Calculated properties

BEEF-vdW run on ordered La2Ni2GeAs0.5P0.5 (Imm2) finished: calculated band gap E_g = 0.00 eV
GGA-PBEsol run on EuIn4, (110) film, ~9 Å thick, outermost In replaced by Tl finished: maximum local spin moment = 6.928 μ_B